First-principles data

formula & space group & case & method & remark & result \\
\hline
La$_{2}$Au$_{4}$Ga$_{3}$Al & C222 & palladium replacing gold (site 2 of 3), 1 in every 12 substituted & DFT-r2SCAN & - & cell parameter a 6.261 Å; lattice constant b 6.325 Å; unit-cell edge length c 10.46 Å; mean distance between the dopant and its 4 nearest neighbours 2.567 Å; relative change in volume per atom -0.470 % \\
AgZnBi & C2/m & antimony replacing zinc, 1 in every 8 substituted & SCAN+rVV10 & - & average DOS within approximately ±0.4 eV of the Fermi level 0.296 states/eV per atom \\
NbIrCuAl & F$\bar{4}$3m & (110) surface plane, 4.3 Å thick film & DFT-PBEsol & - & surface energy σ 2.1 J/m2 \\
LiTbSe$_{2}$ & R$\bar{3}$m & (11$\bar{2}$0) surface plane, 6.0 Å thick film & SevenNet-0 (machine-learned potential) & - & surface energy σ 0.8 J/m2 \\
Sc$_{4}$Pd$_{2}$Al & R$\bar{3}$m & - & rev-vdW-DF2 & doubtful: it includes the strain energy of another functional's geometry & ΔH$_{f}$ -0.6 eV atom⁻¹ \\
LuAgTe$_{2}$ & P$\bar{3}$m1 & iodine replacing tellurium, 1 in every 18 substituted & PET-OMAD-S+D3(BJ) (machine-learned potential) & - & ΔE$_{sub}$ -0.5 eV \\
MnCo$_{2}$Al$_{3}$ & P4/mmm & - & DFT-PBEsol & - & average DOS within approximately ±0.4 eV of the Fermi level 0.531 states/eV per atom; spin polarization near the Fermi level -21.80 %; maximum site-projected spin moment 1.955 μ_B \\
MnP-type NiGe & - & (001) surface plane, 11.5 Å thick film & DFT-r2SCAN & - & mean nearest-neighbour (NN) spacing 2.334 Å; slab thickness between the outermost nuclei 10.48 Å; minimum nearest-neighbour distance 2.310 Å \\